At the r2SCAN+rVV10 level, fluorinated α-Al2O3 (0001) surface with 15.3 bridging F/nm², after uptake of 2.9 HF/nm² (surface unit cell of 1.37 nm²) (remark: a rebuilt layer, which a real surface needn't reach) shows a VBM of the upper half of the slab vs. vacuum of -8.56 eV and a CBM of the slab's upper half vs. vacuum of -1.74 eV. According to r2SCAN+rVV10, fluorinated anatase-phase TiO2(001) with 4.7 nm⁻² terminal F, after adsorbing 0.8 nm⁻² of HF (surface unit cell of 1.28 nm²) (remark: a rebuilt layer, which a real surface needn't reach) has a VBM of the upper half of the slab vs. vacuum of -8.68 eV and a CBM of the slab's upper half vs. vacuum of -5.85 eV. At the r2SCAN+rVV10 level, AlN(0001) after 6.0 HF per nm² adsorb on a surface having three Al–OH and one Al–H2O per four top-layer Al atoms (surface unit cell of 1.00 nm²) (remark: a rebuilt layer, which a real surface needn't reach; the polar slab has an unscreened field; the starting surface has a lower form) shows a VBM of the upper half of the slab vs. vacuum of -7.98 eV and a CBM of the slab's upper half vs. vacuum of -2.78 eV. At the r2SCAN+rVV10 level, SrO-terminated tetragonal SrTiO3(001), hydroxylated and reconstructed, with bridging OH (two Sr each) and lattice OH, and Br in place of 3.3 OH per nm² (surface unit cell of 1.21 nm²) shows a VBM of the upper half of the slab vs. vacuum of -7.75 eV and a CBM of the slab's upper half vs. vacuum of -5.19 eV. According to HSE06//r2SCAN+rVV10, hydroxylated monoclinic ZrO2(001), with 7.5 bridging OH per nm², after replacing 3.7 OH per nm² by Cl (surface unit cell of 1.07 nm²) has a VBM of the upper half of the slab vs. vacuum of -8.21 eV and a CBM of the slab's upper half vs. vacuum of -3.19 eV. According to r2SCAN+rVV10, Ge(100) slab with I surface coverage of 7.8 atoms per square nanometre, built from the bare p(2×2) surface with buckled dimers (surface unit cell of 1.28 nm²) (remark: a rebuilt layer, which a real surface needn't reach; this method missed its lab check on level shifts) has a VBM of the upper half of the slab vs. vacuum of -5.77 eV and a CBM of the slab's upper half vs. vacuum of -4.87 eV. According to r2SCAN+rVV10, a reconstruction of the clean β-phase Si3N4 (0001) face, after HF adsorption (1.3 molecules nm⁻²) (surface unit cell of 1.50 nm²) has a VBM of the upper half of the slab vs. vacuum of -6.05 eV and a CBM of the slab's upper half vs. vacuum of -2.79 eV. According to HSE06//r2SCAN+rVV10, initially bare hexagonal La2O3(0001) after adsorption of 3.3 HF per nm² (surface unit cell of 1.20 nm²) (remark: a rebuilt layer, which a real surface needn't reach) has a VBM of the upper half of the slab vs. vacuum of -5.12 eV and a CBM of the slab's upper half vs. vacuum of -0.92 eV. At the HSE06//r2SCAN+rVV10 level, Si(100) slab with S surface coverage of 10.2 atoms per square nanometre, built from the bare p(2×2) surface with buckled dimers (surface unit cell of 1.18 nm²) (remark: a rebuilt layer, which a real surface needn't reach; r2SCAN+rVV10 missed its lab check on level shifts) shows a VBM of the upper half of the slab vs. vacuum of -6.22 eV and a CBM of the slab's upper half vs. vacuum of -4.66 eV.